{"formula": "GePb2C2", "sg": "R3m", "xc": "TPSS", "density of states within about 0.2 eV of the Fermi level [states/eV per atom]": 0.278}
{"formula": "Mn2PtPd5", "sg": "P4/mmm", "case": "(110) plane strained biaxially by +0.8%", "xc": "GGA-PBEsol", "density of states within about 0.2 eV of the Fermi level [states/eV per atom]": 1.063, "spin polarisation near the Fermi level [%]": 6.71, "largest spin moment on one atom [μB]": 3.829, "energy relative to the unstrained cell [meV/atom]": 1.813, "mean in-plane stress, positive in tension [GPa]": 2.586}
{"formula": "ordered In0.75Ga0.25", "sg": "Cmmm", "case": "at a pressure of 3 GPa", "xc": "GGA-PBE", "density of states within about 0.2 eV of the Fermi level [states/eV per atom]": 0.440}
{"formula": "NaCrN2", "sg": "I-42d", "case": "(001) plane strained biaxially by +1.6%", "xc": "GGA-PBEsol", "density of states within about 0.2 eV of the Fermi level [states/eV per atom]": 0.507, "spin polarisation near the Fermi level [%]": 15.77, "largest spin moment on one atom [μB]": 0.754}
{"formula": "TaBGe2", "sg": "R3m", "xc": "GGA-PBEsol", "density of states within about 0.2 eV of the Fermi level [states/eV per atom]": 0.298, "mean Fermi velocity [10⁵ m/s]": 7.410}
{"formula": "Ga", "sg": "Cmce", "case": "-2.4% uniaxial strain along [010]", "xc": "GGA-PBEsol", "density of states within about 0.2 eV of the Fermi level [states/eV per atom]": 0.232, "energy relative to the unstrained cell [meV/atom]": 3.799, "uniaxial stress, positive in tension [GPa]": -2.354}
{"formula": "Heusler YAu2In", "sg": "Fm-3m", "xc": "r²SCAN", "density of states within about 0.2 eV of the Fermi level [states/eV per atom]": 0.391, "mean Fermi velocity [10⁵ m/s]": 8.877}
{"formula": "SrCaCu2O4", "sg": "I4/mmm", "xc": "GGA-PBEsol", "density of states within about 0.2 eV of the Fermi level [states/eV per atom]": 0.190}
{"formula": "CoNiO2", "sg": "R-3m", "case": "(11-20) plane strained biaxially by -2.4%", "xc": "GGA-PBE", "density of states within about 0.2 eV of the Fermi level [states/eV per atom]": 0.679, "mean Fermi velocity [10⁵ m/s]": 1.101, "spin polarisation near the Fermi level [%]": -99.95, "largest spin moment on one atom [μB]": 2.363, "energy relative to the unstrained cell [meV/atom]": 7.695, "mean in-plane stress, positive in tension [GPa]": -4.993}
{"formula": "ordered Cd0.5Zn0.5Bi2", "sg": "F222", "xc": "GGA-PBEsol", "remark": "doubtful", "density of states within about 0.2 eV of the Fermi level [states/eV per atom]": 0.161}
{"formula": "PbC3", "sg": "P-4m2", "xc": "GGA-PBEsol", "density of states within about 0.2 eV of the Fermi level [states/eV per atom]": 0.367, "mean Fermi velocity [10⁵ m/s]": 6.649}
{"formula": "Sn5Si", "sg": "P3m1", "xc": "GGA-PBEsol", "remark": "doubtful", "density of states within about 0.2 eV of the Fermi level [states/eV per atom]": 0.073}